Calculated properties

crystal	system	functional	remark	shear domain wall thickness in the FK model [nm]
bilayer of MoSSe (Se-Mo-S from the bottom) on MoSSe (S-Mo-Se from the bottom) sliding from AbA BcB to AbA CaC stacking	in-plane lattice strained -2% along both axes, site letters run upward, cations lowercase and anions uppercase	r2SCAN+rVV10	this method missed its lab check	4.73
antiparallel bilayer of Bi2Te3 sliding from AbCaB CbAcB to AbCaB AcBaC stacking	stacking notation starts at the bottom, capitals mark anions	optB86b-vdW	the same calculation in r2SCAN+rVV10 missed its lab check; sensitive to the choice of valence shells	3.05
180°-twisted (antiparallel) CaI2 bilayer whose stacking slides from AbC AcB to AbC BaC	stacking notation starts at the bottom, capitals mark anions	optB86b-vdW	the same calculation in r2SCAN+rVV10 missed its lab check; sensitive to the choice of valence shells	2.86
a bilayer of BiTeBr (Br-Bi-Te from the bottom) on BiTeBr (Te-Bi-Br from the bottom) sliding from AbC AcB to AbC BaC stacking	sites lettered from the bottom, anions in capitals	rev-vdW-DF2	the same calculation in r2SCAN+rVV10 missed its lab check; sensitive to the choice of valence shells	2.94
a bilayer of H-WSTe (Te-W-S from the bottom) on H-WSTe (S-W-Te from the bottom) sliding from AbA BcB to AbA CaC stacking	sites lettered from the bottom, anions in capitals	rev-vdW-DF2	the same calculation in r2SCAN+rVV10 missed its lab check; sensitive to the choice of valence shells	4.35
180°-twisted (antiparallel) MgI2 bilayer whose stacking slides from AbC AcB to AbC BaC	stacking notation starts at the bottom, capitals mark anions	r2SCAN+rVV10	this method missed its lab check	3.55